Simulation summary

At the r²SCAN+rVV10 level, the reaction Si-H* + CoCp2 → Si-Co(C5H5)* + CpH (ligand exchange on a hydrogen-ended surface) on Si(100)-(2×1):H, one H per surface dimer atom (1.18 nm² cell) (remark: its electronic state is in doubt) shows a ΔE_ZPE of the overall reaction, from separated reactants to separated products of 0.04 eV. At the r²SCAN+rVV10 level, the reaction Cl* + H* → HCl(g) (recombinative desorption) at an adatom and the nearest rest atom (N-H and Al-Cl) on (0001)-oriented AlN with a surface that is 2×2 reconstructed with N adatoms and otherwise covered by adsorbed hydrogen (1.00 nm² cell) shows a zero-point vibrational energy (ZPVE) correction to the reaction energy for forming the separated products of -0.15 eV.